Sr2Hg2PAs (P-6m2); PET-OMat-S (machine-learned potential); lowest optical phonon frequency at Γ (imaginary shown as negative) 34.46 cm⁻¹
CdMg₂S₂Se (R3m); r²SCAN; electron effective mass 0.21 m0